First-principles data

Calculations on ScNiAl intermetallic (Imma, orthorhombic) with r²SCAN yield a formation energy of -0.6 eV per atom.

Calculations on KSbTe2 (Fd-3m, cubic) with HSE06 yield a computed energy gap of 1.4 eV.

Calculations on the (001) surface plane of NaHoGe2Te4 (P21/m, monoclinic) with r2SCAN+rVV10 (remark: 4f levels left out) yield a χ (semilocal DFT) of 4.28 eV and a semilocal ionization energy of 5.22 eV.

With r²SCAN, we obtain for the (11-20) surface plane of titanium oxide (Ti3O) (P6222, hexagonal) an E_surf of 2.1 J/m2.

Calculations on the (105) surface plane of molybdenum carbide (MoC) (I41md, tetragonal) with LDA yield an E_surf of 3.9 J/m2.

Calculations on magnesium gallium tin phosphide (MgGa3SnP5) (P1, triclinic) with r²SCAN yield an atomic volume of 22 Å^3/atom.

With r2SCAN+rVV10, we obtain for BaSiTeO6 (P312) a shear modulus G of 57 GPa and an elastic modulus of 149 GPa.

Calculations on sodium barium aluminum oxide (NaBa2AlO4) (Pnma, orthorhombic) with HSE06 yield an atomic volume of 17 Å^3/atom.

Calculations on Lu2Zn4ThO4S5 (I-4m2, tetragonal) with r²SCAN yield an atomic volume of 18 Å^3/atom.

With r2SCAN+rVV10, we obtain for PbMgIn4Te4I4 (P3m1) a computed energy gap of 1.2 eV.

With DD-r2SCANH with spin-orbit coupling, we obtain for potassium copper hafnium telluride (K2Cu2HfTe4) (C222, orthorhombic) a difference between the lowest direct and fundamental band gaps (E_dir − E_g) in DD-r2SCANH of 0.21 eV.

Calculations on Hf2Rh2SnTe (P-4m2) with r²SCAN yield a formation energy of -0.9 eV per atom.

Calculations on Sr7Al2Se9 (P312) with r2SCAN+rVV10 yield a formation energy of -2.0 eV per atom.

With r²SCAN, we obtain for vanadium cadmium carbide (V10Cd3C5) (P-3m1, trigonal) a magnetic moment of 0.0 μ_B/atom.

With r²SCAN, we obtain for the (151) surface of TaGaSi (Cmcm) a work function φ of 4.3 eV.

With r²SCAN, we obtain for the (0001) surface plane of lithium calcium arsenide (Li4CaAs2) (R-3m, rhombohedral) a ΔE_ads of undissociated NH3 at the r²SCAN level of -0.59 eV.

Calculations on Y2O2(O2) (C2/m) with HSE06 yield a computed energy gap of 5.7 eV.

Calculations on KNaBa7Al12O24Te (R3m, rhombohedral) with r²SCAN yield an optical dielectric constant calculated with r2SCAN of 4.19.

Calculations on Be2ZrTiTe2 (Amm2) with r2SCAN+rVV10 yield a shear modulus G of 37 GPa and an elastic modulus of 89 GPa.

Calculations on Y2VO4(AsO4) (I-4m2, tetragonal) with r²SCAN yield a computed direct band gap of 3.84 eV.

With r2SCAN+rVV10, we obtain for Li3TlGa2O6 (Cmc21) an atomic volume of 11 Å^3/atom.

With PBEsol, we obtain for Zr7TiNi8CAs7 (Pm, monoclinic) an atomic volume of 14 Å^3/atom.

With derived from HSE06, and from the study of a defect (r2SCAN, against HSE06's band edges), we obtain for Se-site As in CuGaSiSe4 (I-4, tetragonal) an impurity acceptor level depth, measured from the closest band edge of 0.64 eV.

With HSE06 with spin-orbit coupling, we obtain for Cu2MgGeTe4 (I-4, tetragonal) a computed energy gap of 0.4 eV.

Calculations on the (10-10) surface plane of KNiP3O9 (R3, rhombohedral) with r2SCAN+rVV10 yield a χ (semilocal DFT) of 4.54 eV and a semilocal ionization energy of 8.00 eV.

With r2SCANh, we obtain for zeta-V2O5 a magnetic moment of 0.0 μ_B/atom.

Calculations on the (110) surface plane of OsSiTe (Pmn21, orthorhombic) with r2SCAN+rVV10 yield an E_surf of 1.3 J/m2.

Calculations on the (001) surface of Na3CuSc2In2S8 (P2/m) (slab: large) with the study of adsorption in HSE06+D4 (starting from r2SCAN+rVV10's structures) yield a HSE06-D4 adsorption energy of CO of -0.83 eV.

Calculations on the (110) surface of TiWRe2 (Fm-3m) with PBEsol yield an E_surf of 3.5 J/m2.

Calculations on the (001) surface plane of Ba2Pd3PtTl2In2 (Pm, monoclinic) with r²SCAN yield an E_surf of 0.8 J/m2.

Calculations on beryllium zirconium telluride (Be18Zr19Te18) (Amm2, orthorhombic) (non-spin-polarized) with r2SCAN+rVV10 yield an atomic volume of 22 Å^3/atom.

Calculations on mercury titanium oxide (HgTi2O5) (Cmcm, orthorhombic) with r²SCAN yield a formation energy of -2.5 eV per atom.